| Compound | Symmetry | Case | Theory | E − E(R3m order, 43% unlike pairs) [meV atom⁻¹] |
|---|---|---|---|---|
| Al2Ga2BP5 | R3m | R3m site ordering, fraction of unlike pairs = 14% | PET-OMAD-S (machine-learned potential) | 1.033 |